DFT-r2SCAN gives MgNi6Si4 (space group P-6m2) (remark: metallic, and in good metals electrons carry most of the heat) a Pugh's ductility index (B/G) of 3.24, a v<sub>l</sub> of 6.44 km/s, a transverse elastic wave velocity v<sub>t</sub> of 3.01 km/s, a mean acoustic wave velocity of 3.39 km/s, a θ<sub>D</sub> of 441 K and a lower limit of lattice thermal conductivity of 1.3 W/mK.
DFT-r2SCAN gives TiV<sub>4</sub>Al (space group Cmmm) (remark: metallic, and in good metals electrons carry most of the heat) a Pugh's ductility index (B/G) of 1.77, a v<sub>l</sub> of 6.54 km/s, a transverse elastic wave velocity v<sub>t</sub> of 3.71 km/s, a mean acoustic wave velocity of 4.13 km/s, a θ<sub>D</sub> of 500 K and a lower limit of lattice thermal conductivity of 1.3 W/mK.
DFT-r2SCAN predicts that β-MgPd<sub>3</sub> (remark: metallic, and in good metals electrons carry most of the heat) has a Pugh's ductility index (B/G) of 3.53, a v<sub>l</sub> of 4.59 km/s, a transverse elastic wave velocity v<sub>t</sub> of 2.08 km/s, a mean acoustic wave velocity of 2.34 km/s, a θ<sub>D</sub> of 282 K and a lower limit of lattice thermal conductivity of 0.79 W/mK.
DFT-r2SCAN gives Sc3Mg2Hf2 (space group Cmmm) (remark: metallic, and in good metals electrons carry most of the heat) a Pugh's ductility index (B/G) of 1.77, a v<sub>l</sub> of 4.41 km/s, a transverse elastic wave velocity v<sub>t</sub> of 2.51 km/s, a mean acoustic wave velocity of 2.79 km/s, a θ<sub>D</sub> of 290 K and a lower limit of lattice thermal conductivity of 0.64 W/mK.
r2SCAN+rVV10 predicts that C<sub>13</sub>H<sub>13</sub>F<sub>3</sub>O<sub>2</sub> (space group P-1) has a Pugh's ductility index (B/G) of 1.94, a v<sub>l</sub> of 3.67 km/s, a transverse elastic wave velocity v<sub>t</sub> of 2.03 km/s, a mean acoustic wave velocity of 2.26 km/s, a θ<sub>D</sub> of 325 K and a lower limit of lattice thermal conductivity of 1.0 W/mK.
DFT-r2SCAN gives Fe<sub>5</sub>Ni<sub>6</sub>Zn (space group Immm) (remark: metallic, and in good metals electrons carry most of the heat) a Pugh's ductility index (B/G) of 2.41, a v<sub>l</sub> of 5.84 km/s, a transverse elastic wave velocity v<sub>t</sub> of 3.02 km/s, a mean acoustic wave velocity of 3.38 km/s, a θ<sub>D</sub> of 448 K and a lower limit of lattice thermal conductivity of 1.3 W/mK.
DFT-r2SCAN gives ordered ZrIn<sub>0.5</sub>Ga<sub>0.5</sub> (space group P4/mmm) (remark: metallic, and in good metals electrons carry most of the heat) a Pugh's ductility index (B/G) of 1.93, a v<sub>l</sub> of 4.89 km/s, a transverse elastic wave velocity v<sub>t</sub> of 2.71 km/s, a mean acoustic wave velocity of 3.02 km/s, a θ<sub>D</sub> of 329 K and a lower limit of lattice thermal conductivity of 0.77 W/mK.
DFT-r2SCAN gives La<sub>2</sub>MnPt<sub>4</sub>Si<sub>3</sub> (space group P-4m2) (remark: metallic, and in good metals electrons carry most of the heat) a Pugh's ductility index (B/G) of 3.07, a v<sub>l</sub> of 4.38 km/s, a transverse elastic wave velocity v<sub>t</sub> of 2.09 km/s, a mean acoustic wave velocity of 2.35 km/s, a θ<sub>D</sub> of 264 K and a lower limit of lattice thermal conductivity of 0.68 W/mK.
DFT-r2SCAN gives BaNiRhP<sub>2</sub> (space group I-4m2) (remark: metallic, and in good metals electrons carry most of the heat) a Pugh's ductility index (B/G) of 2.64, a v<sub>l</sub> of 4.41 km/s, a transverse elastic wave velocity v<sub>t</sub> of 2.21 km/s, a mean acoustic wave velocity of 2.48 km/s, a θ<sub>D</sub> of 275 K and a lower limit of lattice thermal conductivity of 0.68 W/mK.
DFT-r2SCAN gives La<sub>3</sub>Au<sub>4</sub>In<sub>7</sub> (space group C2/m) (remark: metallic, and in good metals electrons carry most of the heat) a Pugh's ductility index (B/G) of 2.21, a v<sub>l</sub> of 3.57 km/s, a transverse elastic wave velocity v<sub>t</sub> of 1.90 km/s, a mean acoustic wave velocity of 2.12 km/s, a θ<sub>D</sub> of 218 K and a lower limit of lattice thermal conductivity of 0.49 W/mK.
DFT-r2SCAN gives La5Al (space group C2/m) (remark: metallic, and in good metals electrons carry most of the heat) a Pugh's ductility index (B/G) of 1.51, a v<sub>l</sub> of 2.89 km/s, a transverse elastic wave velocity v<sub>t</sub> of 1.71 km/s, a mean acoustic wave velocity of 1.90 km/s, a θ<sub>D</sub> of 172 K and a lower limit of lattice thermal conductivity of 0.33 W/mK.
DFT-r2SCAN gives YSi (space group Pnma) (remark: metallic, and in good metals electrons carry most of the heat) a Pugh's ductility index (B/G) of 1.31, a v<sub>l</sub> of 6.49 km/s, a transverse elastic wave velocity v<sub>t</sub> of 3.99 km/s, a mean acoustic wave velocity of 4.40 km/s, a θ<sub>D</sub> of 469 K and a lower limit of lattice thermal conductivity of 1.0 W/mK.